Simulation summary

When an O atom (bonded to 1 In, 2 Ga and 1 Zn; 2.99 Å from the defect) at an O vacancy holding two H (charge 0; as two H on metals; the missing O was bonded to 3 In and 1 Zn; nearest metals Zn at 2.3 Å, In at 2.3 Å, In at 2.4 Å, In at 2.5 Å and In at 3.0 Å) in a-InGaZnO (In:Ga:Zn = 1:3:6) is calculated with r2SCAN meta-GGA (remark: not checked against measurements; a learned potential made the glass; with the core hole its sign may differ), the initial-state contribution to the O 1s binding energy shift from the average over O atoms in the defect-free film is 0.65 eV and the initial-state contribution to the O 1s binding energy shift, referenced to the same atom with no defect present is 0.01 eV.